DFT results

With GFN1-xTB (tight binding), we obtain for SnSi3 [No. 42] (-1.5% isotropic strain within the (010) plane) a strain energy per atom of 3.846 meV/atom and an average in-plane stress (σxx + σyy)/2 (tensile > 0) of -1.615 GPa.
With SevenNet-0 (machine-learned potential), we obtain for Zn3Mg2O5 [No. 160] (uniaxially strained by -1% along [0001]) a strain energy per atom of 0.639 meV/atom and a uniaxial stress (tension positive) of -1.660 GPa.
With MACE-MPA-0 (machine-learned potential), we obtain for MgPbS2 [Pmmn] (-1% uniaxial strain along [100]) a strain energy per atom of 0.575 meV/atom and a uniaxial stress (tension positive) of -0.824 GPa.
Calculations on NbVO4 [No. 65] (+2% isotropic strain within the (001) plane) with MACE-MPA-0 (machine-learned potential) yield a strain energy per atom of 7.093 meV/atom and an average in-plane stress (σxx + σyy)/2 (tensile > 0) of 4.848 GPa.
With MACE-MPA-0 (machine-learned potential), we obtain for anti-rutile Ti2N (uniaxially strained by +1.5% along [100]) a strain energy per atom of 1.771 meV/atom and a uniaxial stress (tension positive) of 3.030 GPa.
Calculations on GaCuSTe [No. 24] (-0.8% isotropic strain within the (010) plane) with PBE+D3(BJ) yield a strain energy per atom of 0.635 meV/atom and an average in-plane stress (σxx + σyy)/2 (tensile > 0) of -0.571 GPa.
With GGA-PBEsol, we obtain for bronze-phase TiO2 (+0.8% isotropic strain within the (001) plane) a strain energy per atom of 1.634 meV/atom and an average in-plane stress (σxx + σyy)/2 (tensile > 0) of 2.853 GPa.
With PET-OMat-S (machine-learned potential), we obtain for Al2Ni2ZrHf [No. 38] (+1% isotropic strain within the (001) plane) a strain energy per atom of 2.215 meV/atom and an average in-plane stress (σxx + σyy)/2 (tensile > 0) of 2.147 GPa.
With GGA-PBE, we obtain for Ga4SbAs2P [No. 111] (+1% isotropic strain within the (001) plane) a strain energy per atom of 1.375 meV/atom and an average in-plane stress (σxx + σyy)/2 (tensile > 0) of 0.985 GPa.
Calculations on Nb2MgO6 [No. 113] (uniaxially strained by +0.75% along [110]) with GGA-PBE yield a strain energy per atom of 0.582 meV/atom and a uniaxial stress (tension positive) of 2.412 GPa.
With GGA-PBEsol, we obtain for NbO2 [No. 88] (+1.5% isotropic strain within the (001) plane) a strain energy per atom of 5.101 meV/atom and an average in-plane stress (σxx + σyy)/2 (tensile > 0) of 4.947 GPa.
Calculations on MgGeSb2 [Pna21] (+0.5% biaxial strain in the (001) plane) with PET-OMat-S+D3(BJ) (machine-learned potential) yield a strain energy per atom of 0.392 meV/atom and an average in-plane stress (σxx + σyy)/2 (tensile > 0) of 0.401 GPa.